Simulation summary

Compound & System & Theory & Remark & Result \\
\hline
self-trapped holes (a peroxide at charge +2) in amorphous Ga-Zn oxide (Ga:Zn = 1:1) & arithmetic mean over sites at the VB maximum, E$_C$ − E$_F$ = 0, reference: pristine film & HISS & a learned potential made the glass; not checked against measurements, and a related check on crystals missed & formation energy (charge +2) 5.35 eV \\
CH$_3$C(CH)OH on the (100) surface of iridium & - & r2SCAN+rVV10//rev-vdW-DF2 & the same calculation in rev-vdW-DF2 missed its lab check & formation energy (against CH4(g), H2O(g) and H2(g)) 1.94 eV \\
SiH$_3$SiHSiH$_3$/Si-terminated CoSi$_2$(111) with an Co precoverage of 5.4 nm⁻² & A = 1.12 nm² & rev-vdW-DF2 & this method missed its lab check on clean surfaces; an adsorbed state may be short-lived & formation energy (against SiH4(g) and H2(g)) -3.41 eV \\
near-interfacial silicon vacancy in a SiO$_2$/Si$_{0.5}$Ge$_{0.5}$ heterostructure ((001) orientation, Si$_{0.5}$Ge$_{0.5}$ strained in plane to match silicon) & 0.9 Å into the Si0.5Ge0.5 from interface 1, at a site bonded to 1 Ge + 2 O + 1 Si, Fermi level at the VBM of Si0.5Ge0.5, against Si & DFT (r2SCAN) & one site in one model; the defect moves or rebonds away from this site; not converged with the cell's size; not checked against measurements & formation energy (charge 0) 0.68 eV \\
an N vacancy near the interface of pseudomorphic Al0.5Ga0.5N on GaN(0001) & 1.5 Å into the Al0.5Ga0.5N from interface 2, the N face, (000-1), of GaN against Al0.5Ga0.5N, at a site bonded to 2 Al + 2 Ga, Fermi level at the VBM of GaN, against N2 molecules & DFT (r2SCAN) & one site in one model; not checked against measurements & formation energy (charge +3) 2.95 eV; formation energy (charge +2) 2.83 eV; formation energy (charge +1) 2.69 eV; formation energy (charge 0) 5.23 eV; formation energy (charge -1) 8.12 eV \\
SiCH3–ScSi(010) adsorption system (scandium/silicon surface termination, Miller indices in the c < a < b setting) & - & RPBE//rev-vdW-DF2 & the same calculation in rev-vdW-DF2 missed its lab check & formation energy (against CH4(g), SiH4(g) and H2(g)) 0.42 eV \\
SiH$_3$/Si-terminated Mo$_3$Si(110) with an O precoverage of 5.9 nm⁻² & A = 1.35 nm² & r2SCAN+rVV10//rev-vdW-DF2 & the same calculation in rev-vdW-DF2 missed its lab check on clean surfaces & formation energy (against SiH4(g) and H2(g)) -1.35 eV; change in adsorption energy from the clean surface (positive if weaker) -0.04 eV \\
Ni(CH3NC(CH3)NCH2)(Me-amd) adsorbed on Al-terminated NiAl(100) & Me-amd: N,N'-dimethylacetamidinate & RPBE//rev-vdW-DF2 & the same calculation in rev-vdW-DF2 missed its lab check; some starts fell apart, so it may be short-lived & formation energy (against Ni(s), CH4(g), NH3(g) and H2(g)) 8.20 eV \\
CH$_3$C(C)C(C)CH$_3$ adsorbed on CsCl-type RuSi(110), Ru/Si termination, Si precoverage 14.4 nm⁻² & A = 0.97 nm² & optB88-vdW//rev-vdW-DF2 & the same calculation in rev-vdW-DF2 missed its lab check on clean surfaces; the surface itself rearranges; the layer rearranges into a higher form than its reference, and a lower one may exist & formation energy (against CH4(g) and H2(g)) 5.59 eV; change in adsorption energy from the clean surface (positive if weaker) -0.61 eV \\
SiH3 adsorbed on Si-terminated IrSi(011) (axes b < a < c) precovered with 8.9 CH3 per nm² & A = 1.57 nm² & r2SCAN+rVV10//rev-vdW-DF2 & the same calculation in rev-vdW-DF2 missed its lab check on clean surfaces; the layer has a lower arrangement that the search missed & formation energy (against SiH4(g) and H2(g)) -1.03 eV \\
CHOH adsorbed on C$_2$H$_5$-precovered Ru(0001) with 4.9 C$_2$H$_5$ per nm² & A = 1.02 nm² & RPBE//rev-vdW-DF2 & the same calculation in rev-vdW-DF2 missed its lab check on clean surfaces; the layer rearranges into a higher form than its reference, and a lower one may exist; an adsorbed state may be short-lived; the layer has a lower arrangement that the search missed; the search may have missed a lower arrangement of the layer & formation energy (against CH4(g), H2O(g) and H2(g)) 2.68 eV; change in adsorption energy from the clean surface (positive if weaker) 0.70 eV \\
CH$_2$C(O)CHC(O)O on the (100) surface of rhodium & - & optB88-vdW//rev-vdW-DF2 & the same calculation in rev-vdW-DF2 missed its lab check & formation energy (against CH4(g), H2O(g) and H2(g)) 3.72 eV \\